Computed values

Compound; Space group; Case; Theory; Strain perpendicular to the (0001) plane [%]
Cd2MgS3; P3m1, No. 156; biaxial ε_∥ = -3%, (0001) plane; r2SCAN; 2.788
Zn2SeTe; R3m, No. 160; biaxial ε_∥ = +2%, (0001) plane; r2SCAN; -1.151
delta-Sb2Te; -; biaxial ε_∥ = +1%, (0001) plane; r2SCAN+D3(BJ); -1.323
InZnAsSe; R3m, No. 160; biaxial ε_∥ = -1%, (0001) plane; HSE06; 0.600
WAlInO6; P-31c, No. 163; biaxial ε_∥ = +3%, (0001) plane; r2SCAN; -2.808
Al2GaBP4; R3m, No. 160; biaxial ε_∥ = -1.2%, (0001) plane; r2SCAN; 0.532
Mo2Si3C5; R3m; +2% biaxial strain in the (0001) plane; r2SCAN; -1.089
SiGe; P3m1; +3% biaxial strain in the (0001) plane; r2SCAN; -0.843
SnHfS2Se2; P-3m1, No. 164; biaxial ε_∥ = -1%, (0001) plane; r2SCAN+D3(BJ); 0.589
Ge2Sn3; R3m, No. 160; biaxial ε_∥ = +3%, (0001) plane; r2SCAN; -1.317
Ni5Pt; P-6m2, No. 187; biaxial ε_∥ = -0.75%, (0001) plane; PBEsol; 0.661
zinc(II) oxide; P3m1, No. 156; biaxial ε_∥ = -2.4%, (0001) plane; HSE06; 2.019